Simulation summary

## monoclinic YSc2GaN4 in Cm, monoclinic, at a pressure of 4 GPa
PBEsol results
calculated E_g (direct): 1.301 eV

## orthorhombic W3MoC4 in Imm2, orthorhombic, [100] axis strained by +1.5%, remaining dimensions unchanged
PBEsol results
DOS within ~0.2 eV of E_F: 0.168 states/eV per atom
E(ε) − E(0): 4.393 meV atom⁻¹
applied uniaxial stress (σ > 0 for tension): 10.21 GPa